First-principles data

At the r2SCAN level, an extra F atom at the dangling bond of a Si atom bound to three C atoms near the interface of SiO₂ on the (0001) and (000-1) faces of 4H-SiC (0.8 Å inside 4H-SiC from interface 1, SiO₂/4H-SiC on the (0001) Si face) (remark: one site in one model; the site was built around H, so may be tight; a lower structure may be missing; not checked against measurements) shows a binding energy (positive if bound) relative to interstitial F 7.3 Å into the 4H-SiC (Fermi level at the VBM of 4H-SiC) of 4.76 eV, a binding energy (positive if bound) relative to interstitial F 7.3 Å into the 4H-SiC (Fermi level at mid-gap of 4H-SiC) of 6.09 eV and a binding energy (positive if bound) relative to interstitial F 7.3 Å into the 4H-SiC (Fermi level at the CBM of 4H-SiC) of 4.79 eV.